Cmcm YGe(001) on R-3m B6P(01-12) by r2SCAN+rVV10 (remark: this method failed a lab check: work of separation) => work of separation 2.25 J/m²
F-43m InSb(110) on Pmn21 AgCd2GaS4(100) by r2SCAN+rVV10 => work of separation 0.402 J/m², shortest distance across 2.53 Å, interface dipole -0.370 eV
Ag(111)/CaGa4O7(110) interface by r2SCAN+rVV10 (remark: this method failed a lab check: work of separation) => work of separation 1.14 J/m²
CaTiO3(100)/cubic ZnS(110) interface by r2SCAN+rVV10 => work of separation 1.11 J/m², shortest distance across 2.01 Å, interface dipole -1.50 eV
CaZnF4(112)/TeO2(110) interface by r2SCAN+rVV10 => work of separation 0.616 J/m², shortest distance across 1.94 Å, interface dipole 1.46 eV
Cr(110) on Ti-ended Ti2AlC(0001) (211 MAX structure) by r2SCAN+rVV10 => work of separation 4.32 J/m², work of adhesion (at most twice the metal's surface energy) 4.32 J/m², spacing 2.42 Å
ScAl3(111)/InF3(01-12) interface by r2SCAN+rVV10 (remark: this method failed a lab check: work of separation) => work of separation 1.40 J/m²
InVO4(010)/hexagonal MoS2(0001) interface by r2SCAN+rVV10 => work of separation 0.264 J/m², shortest distance across 3.01 Å, interface dipole 0.305 eV